Computed values

* W [Im-3m], ordered alloy with Hf on 1 of 16 W sites, neutral W15Hf cell of symmetry Pm-3m, in tension along [100], other stresses relaxed: RPBE true tensile stress (at 15% tensile strain) 26.7 GPa, true tensile stress (at 17.5% tensile strain) 26.4 GPa, true tensile stress (at 20% tensile strain) 24.5 GPa
* GaAs [F-43m, #216], ordered alloy with B substituting for 1 of 8 Ga atoms, electrically neutral F-43m cell of Ga7BAs8, tensile test along [111], fully relaxed apart from the imposed strain: r2SCAN (remark: the structure may change to another form before the highest stress) true tensile stress (at 22.5% tensile strain) 10.3 GPa
* Ru2Al3 [I4/mmm, #139], Os2Al3-type crystal, [110] tensile test, cell otherwise free to relax: PBEsol true tensile stress (at 1% tensile strain) 3.04 GPa, true tensile stress (at 2.5% tensile strain) 7.35 GPa, true tensile stress (at 5% tensile strain) 13.8 GPa, true tensile stress (at 7.5% tensile strain) 19.1 GPa
* ZnO [P63mc, #186], WZ structure, constant hydrostatic P = 4 GPa, tension ∥ [2-1-10], other σij relaxed, σ and ε referenced to the hydrostatic state at P: PBEsol true tensile stress (at 15% tensile strain) 13.1 GPa, true tensile stress (at 16.4% tensile strain) 13.4 GPa, true tensile stress (at 17.5% tensile strain) 13.2 GPa, true tensile stress (at 17.8% tensile strain) 13.1 GPa, true tensile stress (at 18.1% tensile strain) 12.3 GPa, true tensile stress (at 18.8% tensile strain) -6.40 GPa
* Ni [Fm-3m, #225], under uniaxial tension along [211], all other stress components relaxed: r2SCAN (remark: past the first instability in PBEsol) true tensile stress (at 25% tensile strain) 26.5 GPa
* Ni3Al [Pm-3m, #221], ordered fcc (L1_2), tensile axis ∥ [111], σij = 0 except for the axial component: RPBE (remark: past the first instability in PBEsol) true tensile stress (at 12.5% tensile strain) 24.6 GPa, true tensile stress (at 15% tensile strain) 26.8 GPa, true tensile stress (at 17.5% tensile strain) 28.3 GPa, true tensile stress (at 20% tensile strain) 29.3 GPa, true tensile stress (at 22.5% tensile strain) 29.9 GPa, true tensile stress (at 25% tensile strain) 29.9 GPa
* Mo3Si [Pm-3n, #223], Cr3Si-type crystal, [111] tensile test, cell otherwise free to relax: RPBE true tensile stress (at 1% tensile strain) 2.73 GPa, true tensile stress (at 2.5% tensile strain) 6.59 GPa, true tensile stress (at 5% tensile strain) 12.4 GPa, true tensile stress (at 7.5% tensile strain) 17.4 GPa, true tensile stress (at 10% tensile strain) 21.5 GPa, true tensile stress (at 12.5% tensile strain) 24.7 GPa
* Co [Fm-3m, #225], under uniaxial tension along [111], all other stress components relaxed: r2SCAN true tensile stress (at 1% tensile strain) 4.05 GPa, true tensile stress (at 2.5% tensile strain) 9.61 GPa, true tensile stress (at 5% tensile strain) 17.5 GPa, true tensile stress (at 7.5% tensile strain) 24.2 GPa, true tensile stress (at 10% tensile strain) 29.7 GPa
* SrF2 [Fm-3m], fluorite-type structure, in tension along [100], other stresses relaxed: r2SCAN (remark: past the first instability in r2SCAN) true tensile stress (at 32.5% tensile strain) 29.8 GPa, true tensile stress (at 35% tensile strain) 31.2 GPa, true tensile stress (at 37.5% tensile strain) 32.3 GPa, true tensile stress (at 40% tensile strain) 33.2 GPa, true tensile stress (at 42.5% tensile strain) 34.0 GPa, true tensile stress (at 45% tensile strain) 34.5 GPa
* NbN [Fm-3m], under a constant hydrostatic pressure of 4 GPa, in tension along [100], other stresses relaxed, stress and strain counted from the hydrostatic state: r2SCAN (remark: in r2SCAN the structure is unstable, or nearly so, even before it's strained) true tensile stress (at 15% tensile strain) 32.7 GPa, true tensile stress (at 17.5% tensile strain) 31.7 GPa
* Sn [I41/amd, #141], β-tin-type (A5) structure, tensile loading along [110] with all remaining stresses relaxed to zero: RPBE true tensile stress (at 11.2% tensile strain) 3.11 GPa, true tensile stress (at 12.5% tensile strain) 2.93 GPa
* Mo [Im-3m, #229], ordered alloy with Ti substituting for 1 of 16 Mo atoms, neutral Mo15Ti supercell, space group Pm-3m, uniaxial tension along [100], transverse stresses relaxed: RPBE true tensile stress (at 13.9% tensile strain) 27.3 GPa, true tensile stress (at 15% tensile strain) 27.3 GPa, true tensile stress (at 16.2% tensile strain) 26.7 GPa, true tensile stress (at 17.5% tensile strain) 25.6 GPa
* Ti2N [P42/mnm], anti-rutile-type structure, in tension along [001], other stresses relaxed: RPBE true tensile stress (at 15% tensile strain) 31.3 GPa, true tensile stress (at 17.5% tensile strain) 33.3 GPa, true tensile stress (at 20% tensile strain) 34.8 GPa, true tensile stress (at 22.5% tensile strain) 35.7 GPa, true tensile stress (at 25% tensile strain) 36.3 GPa, true tensile stress (at 27.5% tensile strain) 36.4 GPa
* VC [Fm-3m, #225], under uniaxial tension along [111], all other stress components relaxed: RPBE (remark: past the first instability in r2SCAN) true tensile stress (at 40% tensile strain) 73.7 GPa
* AlSb [F-43m, #216], under uniaxial tension along [111], all other stress components relaxed: r2SCAN true tensile stress (at 1% tensile strain) 0.99 GPa, true tensile stress (at 2.5% tensile strain) 2.44 GPa, true tensile stress (at 5% tensile strain) 4.73 GPa, true tensile stress (at 7.5% tensile strain) 6.81 GPa, true tensile stress (at 10% tensile strain) 8.57 GPa, true tensile stress (at 12.5% tensile strain) 9.94 GPa
* Hf [P63/mmc, #194], under uniaxial tension along [10-10], all other stress components relaxed: RPBE (remark: past the first instability in r2SCAN) true tensile stress (at 7.5% tensile strain) 8.38 GPa, true tensile stress (at 10% tensile strain) 9.61 GPa, true tensile stress (at 12.5% tensile strain) 10.2 GPa, true tensile stress (at 15% tensile strain) 10.9 GPa, true tensile stress (at 17.5% tensile strain) 11.4 GPa, true tensile stress (at 20% tensile strain) 11.8 GPa
* HfN [Fm-3m], in tension along [111], other stresses relaxed: PBEsol (remark: past the first instability in r2SCAN) true tensile stress (at 35% tensile strain) 92.7 GPa, true tensile stress (at 37.5% tensile strain) 95.4 GPa, true tensile stress (at 40% tensile strain) 96.9 GPa, true tensile stress (at 42.5% tensile strain) 97.7 GPa, true tensile stress (at 45% tensile strain) 97.2 GPa, true tensile stress (at 47.5% tensile strain) 95.7 GPa
* RuSi [Pm-3m, #221], under uniaxial tension along [210], all other stress components relaxed: r2SCAN (remark: past the first instability in r2SCAN) true tensile stress (at 21.2% tensile strain) 29.1 GPa, true tensile stress (at 22.5% tensile strain) 27.5 GPa
* CdSe [F-43m], in tension along [111], other stresses relaxed: RPBE true tensile stress (at 1% tensile strain) 0.54 GPa, true tensile stress (at 2.5% tensile strain) 1.34 GPa, true tensile stress (at 5% tensile strain) 2.67 GPa, true tensile stress (at 7.5% tensile strain) 3.87 GPa, true tensile stress (at 10% tensile strain) 4.86 GPa, true tensile stress (at 12.5% tensile strain) 5.36 GPa
* ZrN [Fm-3m], under a constant hydrostatic tension of 2 GPa, in tension along [111], other stresses relaxed, stress and strain counted from the hydrostatic state: RPBE (remark: past the first instability in r2SCAN) true tensile stress (at 35% tensile strain) 76.5 GPa, true tensile stress (at 37.5% tensile strain) 78.2 GPa, true tensile stress (at 40% tensile strain) 79.0 GPa, true tensile stress (at 42.5% tensile strain) 79.4 GPa, true tensile stress (at 45% tensile strain) 78.7 GPa, true tensile stress (at 47.5% tensile strain) 77.3 GPa
* TaSi2 [P6222, #180], C40, tension ∥ [10-10], all other σij = 0: RPBE true tensile stress (at 1% tensile strain) 3.04 GPa, true tensile stress (at 2.5% tensile strain) 7.12 GPa, true tensile stress (at 5% tensile strain) 12.8 GPa, true tensile stress (at 7.5% tensile strain) 17.0 GPa, true tensile stress (at 10% tensile strain) 20.0 GPa, true tensile stress (at 12.5% tensile strain) 21.9 GPa
* CoAl [Pm-3m, #221], uniaxial strain ⊥ (110), zero transverse strain: PBEsol true tensile stress (at 1.2% tensile strain) 4.31 GPa, true tensile stress (at 3% tensile strain) 10.2 GPa, true tensile stress (at 6% tensile strain) 18.4 GPa, true tensile stress (at 9% tensile strain) 24.8 GPa, true tensile stress (at 12% tensile strain) 29.6 GPa
* WC [P-6m2, #187], WC structure, uniaxial tensile stress along [2-1-10] superimposed on a constant 4 GPa hydrostatic pressure, stress and strain measured from the pressurized state: r2SCAN true tensile stress (at 15% tensile strain) 61.1 GPa, true tensile stress (at 17.5% tensile strain) 65.6 GPa, true tensile stress (at 20% tensile strain) 68.9 GPa, true tensile stress (at 22.5% tensile strain) 70.3 GPa, true tensile stress (at 25% tensile strain) 70.3 GPa, true tensile stress (at 27.5% tensile strain) 69.7 GPa
* Y2O3 [Ia-3, #206], C-type structure, uniaxial tensile stress along [100]: PBEsol (remark: past the first instability in r2SCAN) true tensile stress (at 20% tensile strain) 36.3 GPa, true tensile stress (at 21.9% tensile strain) 38.7 GPa
* TaAl3 [I4/mmm], D022 structure, under a constant hydrostatic tension of 2 GPa, in tension along [100], other stresses relaxed, stress and strain counted from the hydrostatic state: r2SCAN true tensile stress (at 1% tensile strain) 2.18 GPa, true tensile stress (at 2.5% tensile strain) 5.39 GPa, true tensile stress (at 5% tensile strain) 10.5 GPa, true tensile stress (at 7.5% tensile strain) 15.0 GPa, true tensile stress (at 10% tensile strain) 18.7 GPa, true tensile stress (at 12.5% tensile strain) 21.5 GPa
* TiN [Fm-3m], ordered alloy with Mo on 1 of 8 Ti sites, neutral Ti7MoN8 cell of symmetry Fm-3m, in tension along [100], other stresses relaxed: PBEsol true tensile stress (at 15% tensile strain) 35.3 GPa, true tensile stress (at 17.5% tensile strain) 34.4 GPa
* TiB2 [P6/mmm], AlB2-type structure, in tension along [10-10], other stresses relaxed: PBEsol true tensile stress (at 15% tensile strain) 57.0 GPa, true tensile stress (at 16% tensile strain) 57.2 GPa, true tensile stress (at 17.5% tensile strain) 56.7 GPa, true tensile stress (at 20% tensile strain) 53.4 GPa
* RhSi [P213, #198], B20 structure, tension along [110], transverse stresses relaxed: r2SCAN true tensile stress (at 1% tensile strain) 2.51 GPa, true tensile stress (at 2.5% tensile strain) 5.97 GPa, true tensile stress (at 5% tensile strain) 10.9 GPa, true tensile stress (at 7.5% tensile strain) 14.6 GPa, true tensile stress (at 10% tensile strain) 17.4 GPa, true tensile stress (at 10.8% tensile strain) 17.8 GPa
* NbAl3 [I4/mmm], D022 structure, under a constant hydrostatic pressure of 8 GPa, in tension along [001], other stresses relaxed, stress and strain counted from the hydrostatic state: r2SCAN (remark: past the first instability in r2SCAN) true tensile stress (at 20% tensile strain) 39.2 GPa, true tensile stress (at 22.5% tensile strain) 40.5 GPa, true tensile stress (at 25% tensile strain) 41.3 GPa, true tensile stress (at 27.5% tensile strain) 41.5 GPa, true tensile stress (at 30% tensile strain) 41.2 GPa, true tensile stress (at 32.5% tensile strain) 40.6 GPa
* AlP [F-43m], in tension along [100], other stresses relaxed: RPBE true tensile stress (at 30% tensile strain) 28.1 GPa
* GaN [P63mc, #186], ordered alloy with Ge substituting for 1 of 8 Ga atoms, wurtzite phase, neutral Ga7GeN8 cell with P3m1 symmetry, under uniaxial tensile stress in the [0001] direction: r2SCAN (remark: run without spin, though a magnetic state lies lower at the highest stress) true tensile stress (at 11.9% tensile strain) 26.3 GPa, true tensile stress (at 12.5% tensile strain) 26.5 GPa, true tensile stress (at 13.1% tensile strain) 26.7 GPa, true tensile stress (at 13.8% tensile strain) 26.8 GPa, true tensile stress (at 14.4% tensile strain) 26.8 GPa, true tensile stress (at 15% tensile strain) 25.6 GPa
* Ru [Fm-3m, #225], stretched along [100] with all other stress components relaxed to a constant 8 GPa hydrostatic pressure, stress and strain in excess of their hydrostatic values: r2SCAN (remark: past the first instability in r2SCAN) true tensile stress (at 10% tensile strain) 33.9 GPa, true tensile stress (at 12.5% tensile strain) 40.7 GPa, true tensile stress (at 15% tensile strain) 46.4 GPa, true tensile stress (at 17.5% tensile strain) 50.5 GPa, true tensile stress (at 20% tensile strain) 53.1 GPa, true tensile stress (at 22.5% tensile strain) 54.3 GPa